Computed values

Formula, Space group, Functional, Remark, Bulk elastic modulus [GPa]
tetragonal W1 Zn3 Zr4, "P4/mmm, No. 123", DFT (PBEsol), -, 126
monoclinic I2 Se2 Zr1, "C2/m, No. 12", PET-MAD-S 1.6+D3(BJ) (machine-learned potential), -, 19
hexagonal Au1 Ir2 La3 Mg3, "P6̄2m, No. 189", PET-OMAD-S (machine-learned potential), -, 74
La2Y2PtCu3, Pmm2, MACE-MPA-0 (machine-learned potential), -, 59
tetragonal Co4 Ge2 La1 Sc3 Si2, "I4mm, No. 107", MACE-MPA-0 (machine-learned potential), doubtful: it relaxed to a cell whose proportions differ from the given one's by over 8%, 81
Sc5GeSe3S2, Cm, PET-OMAD-S (machine-learned potential), -, 71
Sr5Ca, P-62m, PET-OMAD-S (machine-learned potential), -, 13
monoclinic Al1 Mo5, "C2/m, No. 12", EAM (force field), -, 196